Calculated properties

compound	symmetry	functional	magnetic moment per atom [μB per atom]
LaAg(CO₃)₂	R3	r2SCAN	0.00
Y₂RhAl	Fm3̄m	PBEsol	0.00
Bi2SI	R-3m	rev-vdW-DF2	0.00
SrAl2P2	P63/mmc	r2SCAN	0.00
Ti7Rh9	Cmm2	r2SCAN	0.00
BaSb2Te	P4/mmm	PBEsol	0.00
Ba₄PtHg₃	Im3̄m	r²SCAN+rVV10	0.00
LiCeNSe	P4/nmm	r²SCAN+D4	0.00
CdAs₂	I4₁22	r2SCAN	0.00
CsVTeO₆	Ima2	HSE06	0.00
NaClO₂	C2/c	r²SCAN+rVV10	0.00
alpha-CsSnI₃	-	optB86b-vdW	0.00
MoTc₂Si₂	I4mm	PBEsol	0.00
LiPaO3	R3c	PBEsol	0.00
2H delafossite AgCoO₂	-	r²SCAN+U	0.00
Ba₂ZrS₄	I4/mmm	HSE06	0.00
TaZnAl2	I4/mmm	r2SCAN	0.00
Hf₆N	R3̄	r2SCAN	0.00
SrBi₂	Cmcm	r2SCAN	0.00
LaYBr₆	R3	r²SCAN+rVV10	0.00
La₃GeI₅	P2₁/m	HSE06+D3	0.00
Hg₂Zn₂(SO₄)₃	C2/c	r²SCAN+rVV10	0.00
Li₂Sc₂Sb₂O	I4/mmm	r²SCAN+rVV10	0.00
RbCaRhH₆	R3m	r2SCAN	0.00
Re₃BeAlSi₄	P4/nmm	r2SCAN	0.00
AuAlS₃	Pmma	HSE06+D3	0.00
TiRuRhIn	F-43m	PBEsol	0.00
TlAlTiO₄	Imm2	r2SCAN	0.00
ZnBe2S3	Cmc21	r2SCAN	0.00
Zr₂NH	P3m1	r2SCAN	0.00
NaLaTi₂O₆	R3	rev-vdW-DF2	0.00
NbAuAl	P6₃/mmc	r²SCAN+rVV10	0.00